Simulation summary

We ran r²SCAN+U+rVV10 on monoclinic TiMoBr2Cl4 in P2/c, #13 and found that its magnetic moment is 0.00 μB/atom.
We ran r²SCAN+U on triclinic Fe3Mo2O10 in P-1, #2 and found that its magnetic moment is 0.00 μB/atom.
We ran r²SCAN+rVV10 on monoclinic RbAlC in C2/m, #12 and found that its magnetic moment is 0.00 μB/atom.
When monoclinic Cs2LuInBr6 in P21/c, #14 is calculated with GGA-PBE, the magnetic moment is 0.00 μB/atom.